crystal & symmetry & system & functional & surface energy [J/m²] \\
\hline
orthorhombic perovskite lanthanum gallate & - & (010) facet & r²SCAN & 1.31 \\
protactinium pentoxide & R-3m, rhombohedral & (10-11) facet & GGA-PBE & 0.63 \\
Y2Ge3Cl12 & P-3, trigonal & (10-12) facet & r²SCAN+D4 & 0.18 \\
epsilon-zirconium dihydride & - & (101) facet & r²SCAN+rVV10 & 1.59 \\